Computed values

TiWO$_5$ in No. 26 (uniaxial strain ∥ [100]: +1.5%) was studied in DFT-r2SCAN (remark: doubtful), where its direction-averaged hole mass m$_h$ (harmonic mean) equals 5.056 mₑ.

Within DFT (LDA), lanthanum copper oxyselenide in No. 129 is found to have a direction-averaged hole mass m$_h$ (harmonic mean) of 0.549 mₑ. Experiment gives LaCuOSe (P4/nmm) a hole mass of 1.6 m_e (1.7e+21 carriers per cm³, 298 K, Mg-doped, degenerate p-type, epitaxial film, free-carrier absorption).

Within DFT-r2SCAN, zinc gallate spinel (+1% (001) biaxial strain) (remark: doubtful) is found to have a direction-averaged hole mass m$_h$ (harmonic mean) of 1.611 mₑ.

Ga$_5$Al$_3$AsSb$_7$ in No. 25 was studied in AM05 (remark: doubtful: the gap is so narrow that the bands may be inverted), where its direction-averaged hole mass m$_h$ (harmonic mean) equals 0.070 mₑ.

ScInS$_2$ in No. 160 was studied in DFT-r2SCAN, where its direction-averaged hole mass m$_h$ (harmonic mean) equals 0.314 mₑ.

Within rev-vdW-DF2, montroydite (mercuric oxide) in No. 62 (uniaxial strain ∥ [100]: -0.75%) is found to have a direction-averaged hole mass m$_h$ (harmonic mean) of 1.282 mₑ, a ΔE vs. the undeformed cell of 0.254 meV/atom and a uniaxial stress (tension positive) of -0.620 GPa.

Within DFT-PBEsol, Y2C3N6 in C2/m (+2% uniaxial strain along [010], other dimensions held) (remark: doubtful) is found to have a direction-averaged hole mass m$_h$ (harmonic mean) of 1.491 mₑ.

C$_2$H$_6$Hg in No. 14 (under 1 GPa pressure) was studied in r2SCAN+D3(BJ) (remark: doubtful), where its direction-averaged hole mass m$_h$ (harmonic mean) equals 2.050 mₑ.

Within DFT-r2SCAN, Cd$_2$Mg$_5$S$_4$Se$_3$ in No. 160 is found to have a direction-averaged hole mass m$_h$ (harmonic mean) of 0.523 mₑ.

Within r2SCAN+rVV10, Hf$_2$Sn$_3$S$_4$Se$_6$ in No. 156 (-0.75% (0001) biaxial strain) is found to have a direction-averaged hole mass m$_h$ (harmonic mean) of 0.289 mₑ.

Zn$_2$OS in No. 59 was studied in DFT-r2SCAN, where its direction-averaged hole mass m$_h$ (harmonic mean) equals 0.596 mₑ.

CdAl$_4$Sb$_4$Se in No. 160 (uniaxial strain ∥ [11$\bar{2}$0]: -2.4%) was studied in DFT (LDA), where its direction-averaged hole mass m$_h$ (harmonic mean) equals 0.179 mₑ.

half-Heusler TiPtGe in F-43m (+1.5% uniaxial strain along [110]) was studied in DFT-PBEsol, where its direction-averaged hole mass m$_h$ (harmonic mean) equals 0.646 mₑ, its ΔE vs. the undeformed cell equals 2.206 meV/atom and its uniaxial stress (tension positive) equals 2.763 GPa.

Within mTASK, Be$_2$Zn$_3$S$_5$ in No. 160 (constrained to the Be$_2$Zn$_3$Se$_5$ lattice) is found to have a direction-averaged hole mass m$_h$ (harmonic mean) of 0.610 mₑ.

CsNa$_2$TaSe$_3$O in No. 8 (under 2 GPa pressure) was studied in mTASK, where its direction-averaged hole mass m$_h$ (harmonic mean) equals 1.363 mₑ.

indium vanadate-V (+2.4% (001) biaxial strain) was studied in HLE17, where its direction-averaged hole mass m$_h$ (harmonic mean) equals 1.557 mₑ.

Within DFT (LDA), InGaWO6 in P-31c (remark: doubtful) is found to have a direction-averaged hole mass m$_h$ (harmonic mean) of 2.008 mₑ.

NiNa$_2$Mn$_2$O$_6$ in No. 146 was studied in DFT-PBEsol (remark: doubtful), where its direction-averaged hole mass m$_h$ (harmonic mean) equals 5.589 mₑ.

Br$_3$F in No. 36 was studied in GLLB-SC, where its direction-averaged hole mass m$_h$ (harmonic mean) equals 3.944 mₑ.

Within DFT-PBEsol, Na$_2$Pt$_3$O$_4$ in No. 71 is found to have a direction-averaged hole mass m$_h$ (harmonic mean) of 0.413 mₑ.

Within r2SCAN-L, Rb$_3$ClBr$_2$ in No. 164 is found to have a direction-averaged hole mass m$_h$ (harmonic mean) of 2.022 mₑ.

Sr$_2$CaNBi in No. 123 was studied in HSEsol, where its direction-averaged hole mass m$_h$ (harmonic mean) equals 0.158 mₑ.

C2HgN2Se2 in C2/m (at 2 GPa) was studied in rev-vdW-DF2, where its direction-averaged hole mass m$_h$ (harmonic mean) equals 0.804 mₑ.

Within DFT-PBEsol, GdCuSTe in No. 166 (uniaxial strain ∥ [0001]: +0.5%) is found to have a direction-averaged hole mass m$_h$ (harmonic mean) of 0.532 mₑ, a maximum atom-resolved spin moment of 6.749 Bohr magnetons, a ΔE vs. the undeformed cell of 0.076 meV/atom and a uniaxial stress (tension positive) of 0.288 GPa.